Simulation summary

Q: What does rev-vdW-DF2 give for GaBP2 [P-6m2]?
A: The electron band mass is 0.25 m_0.

Q: What does DFT-PBE give for ZrSiC2 [P63mc]?
A: The electron band mass is 0.23 m_0.